Relaxed structures from a DFT study of these cases:
- a bilayer of α-In2Se3-type Al2Se3 (fourfold side up) on α-In2Se3-type Al2Se3 (fourfold side down) in AbBcA BaCcB stacking; sites lettered from the bottom, anions in capitals
- a bilayer of α-In2Se3-type Al2Se3 (fourfold side up) on α-In2Se3-type Al2Se3 (fourfold side down) midway between AbBcA BaCcB and AbBcA CbAaC stacking; sites lettered from the bottom, anions in capitals
- a bilayer of α-In2Se3-type Al2Se3 (fourfold side up) on α-In2Se3-type Al2Se3 (fourfold side down) in AbBcA AcBbA stacking; sites lettered from the bottom, anions in capitals
- a bilayer of α-In2Se3-type Al2Se3 (fourfold side up) on α-In2Se3-type Al2Se3 (fourfold side down) sliding from AbBcA BaCcB to AbBcA CbAaC stacking; sites lettered from the bottom, anions in capitals
- a bilayer of α-In2Se3-type Al2Se3 (fourfold side up) on α-In2Se3-type Al2Se3 (fourfold side down) with its upper layer shifted 1/6 of the cell's long diagonal from AbBcA AcBbA stacking; sites lettered from the bottom, anions in capitals
- a bilayer of α-In2Se3-type Al2Se3 (fourfold side up) on α-In2Se3-type Al2Se3 (fourfold side down) with its upper layer shifted 5/12 of the cell's long diagonal from AbBcA AcBbA stacking; sites lettered from the bottom, anions in capitals

They can include metastable forms, forms that only their symmetry keeps from distorting, and reference structures, such as a clean host or a free molecule. Many lattices were held, and may come from another functional.

A free-standing sheet (4 Al and 6 Se atoms), relaxed in r2SCAN+rVV10:
10
Lattice="3.2459 -1.874 0 3.2459 1.874 0 0 0 30" pbc="T T F"
Se 0 0 6.824
Al 2.164 0 7.938
Se 2.164 0 10.239
Al 4.328 0 11.825
Se 0 0 13.031
Se 0 0 16.969
Al 4.328 0 18.175
Se 2.164 0 19.761
Al 2.164 0 22.062
Se 0 0 23.176

A free-standing sheet (4 Al and 6 Se atoms), relaxed in r2SCAN+rVV10 with the layers' lateral shift held:
10
Lattice="3.2459 -1.874 0 3.2459 1.874 0 0 0 30" pbc="T T F"
Se 0.055 0 6.978
Al 2.219 0 8.093
Se 2.154 0 10.393
Al 4.28 0 11.979
Se 6.44 0 13.186
Se 1.131 0 16.815
Al 5.456 0 18.021
Se 3.257 0 19.607
Al 3.193 0 21.907
Se 1.028 0 23.022

A free-standing sheet (4 Al and 6 Se atoms), relaxed in r2SCAN+rVV10:
10
Lattice="3.2459 -1.874 0 3.2459 1.874 0 0 0 30" pbc="T T F"
Se 0 0 7.138
Al 2.164 0 8.253
Se 2.164 0 10.554
Al 4.328 0 12.139
Se 0 0 13.345
Se 2.164 0 16.656
Al 0 0 17.861
Se 4.328 0 19.446
Al 4.328 0 21.747
Se 2.164 0 22.862

A free-standing sheet (4 Al and 6 Se atoms), relaxed in r2SCAN+rVV10 with the layers' lateral shift held:
10
Lattice="3.2459 -1.874 0 3.2459 1.874 0 0 0 30" pbc="T T F"
Se 6.473 0 7.08
Al 2.145 0 8.195
Se 2.167 0 10.496
Al 4.344 0 12.083
Se 0.018 0 13.29
Se 2.693 0 16.71
Al 0.529 0 17.917
Se 4.866 0 19.504
Al 4.882 0 21.805
Se 2.718 0 22.92

A free-standing sheet (4 Al and 6 Se atoms), relaxed in r2SCAN+rVV10 with the layers' lateral shift held:
10
Lattice="3.2459 -1.874 0 3.2459 1.874 0 0 0 30" pbc="T T F"
Se 6.488 0 7.069
Al 2.16 0 8.184
Se 2.164 0 10.485
Al 4.331 0 12.071
Se 0.005 0 13.277
Se 3.251 0 16.723
Al 1.085 0 17.929
Se 5.41 0 19.515
Al 5.406 0 21.816
Se 3.242 0 22.931

A free-standing sheet (4 Al and 6 Se atoms), relaxed in rev-vdW-DF2:
10
Lattice="3.2604 -1.8824 0 3.2604 1.8824 0 0 0 30" pbc="T T F"
Se 0 0 6.794
Al 2.174 0 7.933
Se 2.174 0 10.257
Al 4.347 0 11.84
Se 0 0 13.069
Se 0 0 16.931
Al 4.347 0 18.16
Se 2.174 0 19.743
Al 2.174 0 22.067
Se 0 0 23.206

A free-standing sheet (4 Al and 6 Se atoms), relaxed in rev-vdW-DF2 with the layers' lateral shift held:
10
Lattice="3.2604 -1.8824 0 3.2604 1.8824 0 0 0 30" pbc="T T F"
Se 0.065 0 6.952
Al 2.238 0 8.09
Se 2.159 0 10.413
Al 4.293 0 11.998
Se 6.461 0 13.227
Se 1.143 0 16.773
Al 5.487 0 18.002
Se 3.276 0 19.587
Al 3.198 0 21.91
Se 1.023 0 23.048

A free-standing sheet (4 Al and 6 Se atoms), relaxed in rev-vdW-DF2:
10
Lattice="3.2604 -1.8824 0 3.2604 1.8824 0 0 0 30" pbc="T T F"
Se 0 0 7.114
Al 2.174 0 8.252
Se 2.174 0 10.576
Al 4.347 0 12.159
Se 0 0 13.388
Se 2.174 0 16.612
Al 0 0 17.841
Se 4.347 0 19.423
Al 4.347 0 21.748
Se 2.174 0 22.886

A free-standing sheet (4 Al and 6 Se atoms), relaxed in rev-vdW-DF2 with the layers' lateral shift held:
10
Lattice="3.2604 -1.8824 0 3.2604 1.8824 0 0 0 30" pbc="T T F"
Se 6.493 0 7.085
Al 2.146 0 8.223
Se 2.18 0 10.547
Al 4.371 0 12.13
Se 0.026 0 13.359
Se 2.7 0 16.641
Al 0.527 0 17.87
Se 4.886 0 19.453
Al 4.909 0 21.777
Se 2.736 0 22.915

A free-standing sheet (4 Al and 6 Se atoms), relaxed in rev-vdW-DF2 with the layers' lateral shift held:
10
Lattice="3.2604 -1.8824 0 3.2604 1.8824 0 0 0 30" pbc="T T F"
Se 6.515 0 7.057
Al 2.168 0 8.196
Se 2.174 0 10.52
Al 4.351 0 12.103
Se 0.006 0 13.332
Se 3.266 0 16.668
Al 1.091 0 17.897
Se 5.435 0 19.48
Al 5.429 0 21.804
Se 3.255 0 22.943

A free-standing sheet (4 Al and 6 Se atoms), relaxed in optB86b-vdW:
10
Lattice="3.2573 -1.8806 0 3.2573 1.8806 0 0 0 30" pbc="T T F"
Se 0 0 6.793
Al 2.172 0 7.934
Se 2.172 0 10.257
Al 4.343 0 11.84
Se 0 0 13.07
Se 0 0 16.93
Al 4.343 0 18.16
Se 2.172 0 19.743
Al 2.172 0 22.066
Se 0 0 23.207

A free-standing sheet (4 Al and 6 Se atoms), relaxed in optB86b-vdW with the layers' lateral shift held:
10
Lattice="3.2573 -1.8806 0 3.2573 1.8806 0 0 0 30" pbc="T T F"
Se 0.064 0 6.947
Al 2.235 0 8.088
Se 2.157 0 10.41
Al 4.289 0 11.994
Se 6.455 0 13.225
Se 1.142 0 16.775
Al 5.482 0 18.006
Se 3.274 0 19.589
Al 3.195 0 21.912
Se 1.022 0 23.053

A free-standing sheet (4 Al and 6 Se atoms), relaxed in optB86b-vdW:
10
Lattice="3.2573 -1.8806 0 3.2573 1.8806 0 0 0 30" pbc="T T F"
Se 0 0 7.106
Al 2.172 0 8.247
Se 2.172 0 10.571
Al 4.343 0 12.153
Se 0 0 13.383
Se 2.172 0 16.617
Al 0 0 17.847
Se 4.343 0 19.429
Al 4.343 0 21.753
Se 2.172 0 22.894

A free-standing sheet (4 Al and 6 Se atoms), relaxed in optB86b-vdW with the layers' lateral shift held:
10
Lattice="3.2573 -1.8806 0 3.2573 1.8806 0 0 0 30" pbc="T T F"
Se 6.487 0 7.078
Al 2.144 0 8.219
Se 2.178 0 10.542
Al 4.366 0 12.125
Se 0.025 0 13.355
Se 2.698 0 16.645
Al 0.527 0 17.875
Se 4.881 0 19.457
Al 4.904 0 21.781
Se 2.733 0 22.922

A free-standing sheet (4 Al and 6 Se atoms), relaxed in optB86b-vdW with the layers' lateral shift held:
10
Lattice="3.2573 -1.8806 0 3.2573 1.8806 0 0 0 30" pbc="T T F"
Se 6.509 0 7.05
Al 2.166 0 8.191
Se 2.172 0 10.515
Al 4.347 0 12.097
Se 0.006 0 13.328
Se 3.263 0 16.672
Al 1.089 0 17.903
Se 5.43 0 19.485
Al 5.424 0 21.809
Se 3.252 0 22.95

A free-standing sheet (4 Al and 6 Se atoms), relaxed in LDA:
10
Lattice="3.2142 -1.8557 0 3.2142 1.8557 0 0 0 30" pbc="T T F"
Se 0 0 6.875
Al 2.143 0 8.007
Se 2.143 0 10.309
Al 4.286 0 11.862
Se 0 0 13.082
Se 0 0 16.918
Al 4.286 0 18.138
Se 2.143 0 19.691
Al 2.143 0 21.993
Se 0 0 23.125

A free-standing sheet (4 Al and 6 Se atoms), relaxed in LDA with the layers' lateral shift held:
10
Lattice="3.2142 -1.8557 0 3.2142 1.8557 0 0 0 30" pbc="T T F"
Se 0.045 0 7.034
Al 2.188 0 8.165
Se 2.13 0 10.467
Al 4.249 0 12.021
Se 6.388 0 13.241
Se 1.108 0 16.759
Al 5.391 0 17.979
Se 3.227 0 19.533
Al 3.173 0 21.835
Se 1.029 0 22.966

A free-standing sheet (4 Al and 6 Se atoms), relaxed in LDA:
10
Lattice="3.2142 -1.8557 0 3.2142 1.8557 0 0 0 30" pbc="T T F"
Se 0 0 7.226
Al 2.143 0 8.357
Se 2.143 0 10.66
Al 4.286 0 12.213
Se 0 0 13.434
Se 2.143 0 16.566
Al 0 0 17.787
Se 4.286 0 19.339
Al 4.286 0 21.642
Se 2.143 0 22.774

A free-standing sheet (4 Al and 6 Se atoms), relaxed in LDA with the layers' lateral shift held:
10
Lattice="3.2142 -1.8557 0 3.2142 1.8557 0 0 0 30" pbc="T T F"
Se 6.4 0 7.193
Al 2.115 0 8.324
Se 2.151 0 10.626
Al 4.309 0 12.18
Se 0.026 0 13.401
Se 2.665 0 16.6
Al 0.522 0 17.82
Se 4.816 0 19.373
Al 4.837 0 21.676
Se 2.695 0 22.807

A free-standing sheet (4 Al and 6 Se atoms), relaxed in LDA with the layers' lateral shift held:
10
Lattice="3.2142 -1.8557 0 3.2142 1.8557 0 0 0 30" pbc="T T F"
Se 6.421 0 7.161
Al 2.136 0 8.293
Se 2.145 0 10.595
Al 4.291 0 12.148
Se 0.007 0 13.369
Se 3.221 0 16.631
Al 1.077 0 17.852
Se 5.359 0 19.405
Al 5.35 0 21.707
Se 3.207 0 22.839

A free-standing sheet (4 Al and 6 Se atoms), relaxed in r2SCAN+rVV10 with the layers' lateral shift held:
10
Lattice="3.2459 -1.874 0 3.2459 1.874 0 0 0 30" pbc="T T F"
Se 3.243 1.826 7.041
Al 2.161 -0.047 8.156
Se 2.164 0.01 10.456
Al 4.33 0.041 12.042
Se 3.249 -1.83 13.248
Se 3.249 0.424 16.752
Al 1.084 0.428 17.958
Se 5.41 0.459 19.544
Al 5.407 0.516 21.844
Se 3.243 0.516 22.959
